Computed values

We ran DFT (PBEsol) on CoCrAs2 (Pmn21) and found that its bulk modulus K is 148 GPa.
When Ba2CaRuO6 (Fm-3m) is calculated with MACE-MPA-0 (machine-learned potential) (remark: not the ground state), the Voigt–Reuss–Hill shear modulus is 53.40 GPa, the Hill-averaged Young's modulus is 137.6 GPa, the elastic modulus C11 is 201.6 GPa, the elastic modulus C12 is 61.99 GPa, the elastic modulus C44 is 44.60 GPa and the Hill-averaged Poisson ratio is 0.289.
When the (110) Zr3ZnIn2 surface (P4/mmm, No. 123) (6.5 Å thick layer) is calculated with hybrid DFT (HSE06), the calculated band gap is 0.0 eV.
We ran hybrid DFT (HSE06) on the (010) WTiO4 surface (P21212, No. 18) (9.9 Å thick layer) (remark: doubtful: it includes the strain energy of another functional's geometry) and found that its specific surface energy is 0.3 J m⁻².